Simulation summary

r2SCAN meta-GGA run on am-InGaZnO₄, O atom (bonded to 1 In, 2 Ga and 1 Zn at 1.83 to 2.31 Å), undefected host, quenched structure no. 8 (remark: such values missed their lab check; a learned potential made the glass) finished: quadrupole coupling C_Q of ¹⁷O = -1.97 MHz, field-gradient asymmetry η = 0.42